Computed values

Th₄Ni₂C₅ (thorium nickel carbide) (space group P2/m)
functional: r2SCAN meta-GGA
theoretical electronic band gap: 0.00 eV

UO2F2 (space group R-3m)
functional: r2SCAN meta-GGA
K0: 34 GPa

LuFe₄B (lutetium iron boride) (space group P6/mmm)
functional: PBEsol+DMFT at 600 K with a fixed double counting, paramagnetic
theoretical paramagnetic-phase band gap from dynamical mean-field theory: 0.0 eV
DFT+DMFT mass enhancement factor: 3.02
Sommerfeld constant per formula unit calculated within DMFT: 141.4 mJ/(mol K²)
largest equal-time local moment along one axis in DMFT: 2.28 Bohr magnetons
largest long-lived local moment along one axis in paramagnetic DMFT: 1.61 Bohr magnetons

η-Mn₃Mo₃C, u: 6.4, double counting: fixed, bands: r2scan, kelvin: 600
functional: r2SCAN+DMFT at 600 K with U = 6.4 eV and a fixed double counting, paramagnetic
theoretical paramagnetic-phase band gap from dynamical mean-field theory: 0.0 eV
largest long-lived local moment along one axis in paramagnetic DMFT: 1.04 Bohr magnetons
largest equal-time local moment along one axis in DMFT: 2.35 Bohr magnetons

Mg4Te3S (space group Pmm2)
functional: r2SCAN meta-GGA
K0: 41 GPa

ZnMn₆GeN₂ (space group P4/mmm), spin-paired calculation
functional: r2SCAN meta-GGA
formation energy per atom: 0.13 eV atom⁻¹

Cr₃P (chromium phosphide) (space group I-4), u: 4.5, j: 0.7, double counting: fixed, bands: r2scan, kelvin: 600
functional: r2SCAN+DMFT at 600 K with U = 4.5 eV, J = 0.7 eV and a fixed double counting, paramagnetic
theoretical paramagnetic-phase band gap from dynamical mean-field theory: 0.0 eV
DFT+DMFT mass enhancement factor: 1.29
Sommerfeld constant per formula unit calculated within DMFT: 9.3 mJ/(mol K²)
largest long-lived local moment along one axis in paramagnetic DMFT: 0.23 Bohr magnetons
largest equal-time local moment along one axis in DMFT: 1.96 Bohr magnetons

NaTlO (sodium thallium oxide) (space group C2/m)
functional: r2SCAN meta-GGA
mean atomic volume: 18.9 Å³ per atom

elpasolite ScKRb₂F₆ (space group Fm-3m)
functional: diffusion Monte Carlo on cohesion (with LDA's fixed nodes, against r2SCAN)
ΔE_coh (DMC − DFT): -0.02 eV atom⁻¹

intermetallic ZrNiZn₄ (space group Cmcm)
functional: r2SCAN meta-GGA
mean atomic volume: 15.0 Å³ per atom

HoCd4 (space group Imma), (105) surface
functional: r2SCAN meta-GGA
workfunction: 3.85 eV

Ni₂CrS₄ (nickel chromium sulfide) (space group Imma)
functional: r2SCAN meta-GGA
calculated density: 4.43 g/cm^3
signed distance to the hull of all other phases (positive above): 20 meV per atom
crystal binding energy relative to isolated atoms: 4.19 eV atom⁻¹
density of states at the Fermi energy: 0.36 per eV per atom